Formula  Symmetry  System  Theory  Remark  Result  experimental value
monoclinic CuZnP2O7  #15  -  PBEsol  -  energy of formation -1.85 eV per atom  -
C16H4Cl4N4  P-1  +1% biaxial strain in the (010) plane  HSE06+D3(BJ)  -  theoretical band gap 2.25 eV  -
tetragonal BaSr2Ca3  #123  -  r2SCAN+D3(BJ)  -  volume 49.9 Å³ per atom  -
orthorhombic TiCo6Si5  #65  at p = 6 GPa  mBEEF  -  net moment 0.50 μB per atom  -
cubic krypton  #225  -  LDA+SOC  -  mean electron mass 0.51 electron masses  Kr (solid, Fm-3m): electron mass 0.5 m_e (from Wannier series of methyl iodide impurity, impurity absorption spectra)
hexagonal NaScS2  #194  -  SevenNet-l3i5 (machine-learned potential)  -  lowest optical phonon at the zone centre (negative if imaginary) 43.22 cm⁻¹  -
orthorhombic TiWMoCo  #44  +0.5% [010] uniaxial strain  PBEsol  -  lattice constant a 3.120 Å; lattice constant b 4.274 Å; lattice constant c 8.573 Å; density 11.23 g/cm³; mean distance to the nearest neighbour 2.635 Å; shortest distance from W to its first shell of neighbours 2.627 Å  -
tetragonal MoPdNi2Ge2  #99  -  PBEsol  -  volume 13.4 Å³ per atom  -
TiNi4Pt5  P4/mmm  -  PET-OMat-S (machine-learned potential)  -  elastic constant C44 108.4 GPa; Poisson's ratio (Hill average) 0.328; longitudinal speed of sound in a polycrystal 4.516 km/s; transverse speed of sound in a polycrystal 2.286 km/s; elastic Debye temperature 318.6 K  -
monoclinic Hf5CrN6  #12  -  r2SCAN  not the ground state  net moment 0.23 μB per atom  -
orthorhombic Ti2V4Pd3  #42  +1.5% shear, axes [010] and [001]  r2SCAN  -  density of states within about 0.2 eV of the Fermi level 1.270 states/eV per atom; energy relative to the unstrained cell 0.828 meV/atom; shear stress 1.204 GPa  -
cubic CePt4In  #216  (001) in-plane biaxial strain of -1%  r2SCAN+SOC  doubtful: the average over energy may be far from the value at the Fermi level itself, and can even change the other way  density of states within about 0.2 eV of the Fermi level 0.813 states/eV per atom  -
tetragonal diiron carbide  #140  at p = 12 GPa  r2SCAN  -  density of states within about 0.2 eV of the Fermi level 0.614 states/eV per atom; spin polarisation near the Fermi level -20.54 %; largest spin moment on one atom 2.271 μB  -
orthorhombic ordered Sc0.625Ga0.375N  #21  -  mBJ  -  theoretical band gap 2.09 eV  -
CH7P7O4  Pc  -  rVV10  -  volume 14.7 Å³ per atom  -
rhombohedral ZnInBiTe  #160  -  LDA  -  density of states within about 0.2 eV of the Fermi level 0.033 states/eV per atom  -